Calculated properties

Crystal & Space group & Case & Method & Result \\
\hline
NbCo4Al & F-43m & Cd substituting for Al, 1 in 4 & HSE06 & electronic DOS in a window of about ±0.4 eV centered on the Fermi energy 0.372 states/eV per atom; spin polarization around the Fermi energy -21.54 %; net μ_spin per cell 24.12 μB; maximum atom-resolved spin moment 1.990 μB \\
Al2InYN4 & I-4, #82 & neutral point defect H_i, 40-atom supercell & r2SCAN & maximum host-atom displacement Δr_max 0.185 angstrom \\